Computed values

Q: What does r2SCAN+rVV10 on rescaled rev-vdW-DF2 geometries give for Si/Ti-terminated C54-TiSi2(131) with one Si atom 4.6 Å below the surface replaced by Pd (axes a < b < c) (remark: the same calculation in rev-vdW-DF2 missed its lab check on pure metals)?
A: The E_f(Pd_Si) with respect to solid Pd and Si is 1.26 eV.

Task: estimate the rev-vdW-DF2 result for the band of the rock of CH2 bonded to two C (the lower in wavenumber of 2 such; one mode per cell) at the reacting site after the step Ru(chd)(CO)3 → Ru(chd)(CO)2* + CO (chd = 1,3-cyclohexadiene) on hydroxylated α-Al2O3(0001) slab bearing 15.3 bridging OH per square nanometer of surface (1.4 nm² cell) (remark: such values missed their lab check in r2SCAN+rVV10; the product may have lower forms).
Answer: harmonic frequency 794 cm-1

Task: estimate the HSE result for V_Ga + 3 H near the Al2SiO5/GaN(0001) interface (3.5 Å into the GaN from interface 1, the Ga face, (0001), of GaN against Al2SiO5) (remark: one site in one model; includes a wider rearrangement of the stack; an unsure charge correction; its depth differs with its charge; this method missed its lab check).
Answer: trap energy E_T − E_V for the +6/+5 transition, with respect to the GaN valence band 0.74 eV and trap energy E_T − E_V for the +5/0 transition, with respect to the GaN valence band 0.93 eV

Task: estimate the r²SCAN result for interstitial Cl in TaN [P-6m2] (Cl takes a site of N and pushes that atom out, under 1 bar each of HCl and H2, if no compound forms) (remark: not checked against measurements; the small cell strains the interstitial, raising its energy).
Answer: log10 of the chlorine solubility (atoms per host atom) at 100 °C -142.1, log10 of the chlorine solubility (atoms per host atom) at 400 °C -81.1 and log10 of the chlorine solubility (atoms per host atom) at 800 °C -52.7